Calculated properties

Q: What does r²SCAN give for ErRh3C (space group #221)?
A: The volume is 14.1 Å³ per atom.

Q: What does GGA-PBE give for ZrNiSi$_4$ (space group R$\bar{3}$m, #166) (same cell size and shape as TiNiSi$_4$)?
A: The mean distance to the nearest neighbour is 2.331 Å and the mean distance from the Zr site to its 8 nearest neighbours is 2.701 Å.

Task: estimate the SevenNet-0 (machine-learned potential) result for BaHfFe2Si2 (space group P4mm) (+0.8% biaxial strain in the (100) plane).
Answer: volume 20.3 Å³ per atom

Q: What does PET-MAD-S 1.6+D3(BJ) (machine-learned potential) give for SiH (space group P$\bar{3}$m1, #164) ((0001) in-plane biaxial strain of -1%)?
A: The lowest optical phonon at the zone centre (negative if imaginary) is 402.5 cm⁻¹.

Task: estimate the GGA-PBE result for ordered Hf$_{0.25}$Zr$_{0.5}$Ti$_{0.25}$O$_2$ (space group Pm, #6) (+3.6% uniaxial deformation along [100]).
Answer: volume 20.3 Å³ per atom

Task: estimate the GW (G₀W₀@PBE) result for MgScSe$_2$I (space group P2/m, #10) (same cell size and shape as MgAlSe$_2$I).
Answer: computed smallest direct gap 2.305 eV

Q: What does PBE0@PBE give for Li2HCl (space group R-3m) (+2% uniaxial strain along [1-100])?
A: The computed smallest direct gap is 5.680 eV.

Q: What does LDA (VWN) give for Fe$_2$PtPd (space group Cmmm, #65) (under an applied pressure of 2 GPa)?
A: The magnetic moment is 1.58 μB per atom.

Q: What does DFT-LDA give for a two-dimensional (2D) nanosheet of ordered NbWS$_2$Te$_{1.5}$Se$_{0.5}$?
A: The density of states within about 0.2 eV of the Fermi level is 0.662 states/eV per atom.

Task: estimate the GGA-PBEsol result for TaNbC (space group P2/m) (-0.5% biaxial strain in the (001) plane).
Answer: longest distance from C to its first shell of neighbours 2.182 Å and strain normal to the (001) plane 0.368 %

Task: estimate the GGA-PBE result for Pt$_3$PdGeSi$_3$ (space group Pm, #6).
Answer: density of states within about 0.2 eV of the Fermi level 0.265 states/eV per atom

Task: estimate the r²SCAN+D3(BJ) result for RuO$_4$ (space group C2/c, #15) (-1.6% uniaxial deformation along [001]).
Answer: electron effective mass 2.28 electron masses